Computed values

Calculations on LaAu₂Cd (#225) with WC yield a near-Fermi-level density of states (DOS, window half-width ≈ 0.2 eV) of 0.757 states/eV per atom and an average v_F of 5.679 10⁵ m/s.
Calculations on WIr3 (Pm-3m) with GGA-PBEsol yield a near-Fermi-level density of states (DOS, window half-width ≈ 0.2 eV) of 0.691 states/eV per atom and an average v_F of 4.674 10⁵ m/s.
Calculations on Sr2BiSb2 (Immm) (on the lattice of Ba2BiSb2) with HSE yield a near-Fermi-level density of states (DOS, window half-width ≈ 0.2 eV) of 0.356 states/eV per atom.
Calculations on Li₇Zn (#225) with GGA-PBEsol yield a near-Fermi-level density of states (DOS, window half-width ≈ 0.2 eV) of 0.481 states/eV per atom.
With AM05, we obtain for PbGe (#25) a near-Fermi-level density of states (DOS, window half-width ≈ 0.2 eV) of 0.171 states/eV per atom.
Calculations on Y₃AlN (#221) (+1.6% isotropic strain within the (111) plane) with r²SCAN yield a near-Fermi-level density of states (DOS, window half-width ≈ 0.2 eV) of 0.411 states/eV per atom, a directionally averaged bare plasma frequency of 3.176 eV, an unscreened plasma energy in the basal plane of 3.169 eV, a Drude ħω_p (c-axis component) of 3.192 eV, a ρ_0λ averaged over transport directions of 22.37 10⁻¹⁶ Ω m² and a ρλ perpendicular to the c-axis of 22.39 10⁻¹⁶ Ω m².
With r2SCAN+SOC, we obtain for TaCo₅ (#65) a near-Fermi-level density of states (DOS, window half-width ≈ 0.2 eV) of 0.644 states/eV per atom, a maximum local spin moment of 1.704 Bohr magnetons and a maximum absolute local orbital moment of 0.069 Bohr magnetons.
Calculations on 1T-NbSe₂ (#164) (+1.5% uniaxial strain parallel to [11̄00]) with LDA yield a near-Fermi-level density of states (DOS, window half-width ≈ 0.2 eV) of 0.539 states/eV per atom, an average v_F of 5.156 10⁵ m/s, a total energy per atom referenced to zero strain of 1.792 meV/atom and a tension-positive uniaxial stress of 1.933 GPa.
With HSEsol, we obtain for YMnSi (#129) a near-Fermi-level density of states (DOS, window half-width ≈ 0.2 eV) of 0.432 states/eV per atom, a DOS spin polarization near E_F of -14.04 % and a maximum local spin moment of 3.828 Bohr magnetons.
Calculations on La₂InCu (#225) with r2SCAN+SOC yield a near-Fermi-level density of states (DOS, window half-width ≈ 0.2 eV) of 0.915 states/eV per atom and an average v_F of 2.377 10⁵ m/s.
With GGA-PBEsol, we obtain for TiTe (P-6m2) a near-Fermi-level density of states (DOS, window half-width ≈ 0.2 eV) of 0.305 states/eV per atom, an average v_F of 1.931 10⁵ m/s, a G_VRH of 67.27 GPa, a Young's modulus (Voigt–Reuss–Hill average) of 165.1 GPa, an elastic stiffness c11 of 148.2 GPa and an elastic stiffness c12 of 54.51 GPa.
With WC, we obtain for TaW₂NbP₄ (#187) a near-Fermi-level density of states (DOS, window half-width ≈ 0.2 eV) of 0.442 states/eV per atom.
Calculations on NbCu₄ (#87) with HSE yield a near-Fermi-level density of states (DOS, window half-width ≈ 0.2 eV) of 0.497 states/eV per atom, an elastic stiffness c11 of 208.1 GPa, an elastic stiffness c12 of 142.2 GPa, an elastic stiffness c13 of 117.7 GPa, an elastic stiffness c33 of 220.0 GPa and an elastic stiffness c44 of 44.25 GPa.
Calculations on VRuO₄ (#65) with AM05 yield a near-Fermi-level density of states (DOS, window half-width ≈ 0.2 eV) of 0.585 states/eV per atom.
With rev-vdW-DF2, we obtain for ZrCuIn (#186) a near-Fermi-level density of states (DOS, window half-width ≈ 0.2 eV) of 0.313 states/eV per atom.
With r2SCAN+SOC, we obtain for Hf2AlSi2 (Immm) (+1.6% biaxial strain in the (010) plane) a near-Fermi-level density of states (DOS, window half-width ≈ 0.2 eV) of 0.398 states/eV per atom, a total energy per atom referenced to zero strain of 6.817 meV/atom and an average in-plane stress (tensile positive) of 3.947 GPa.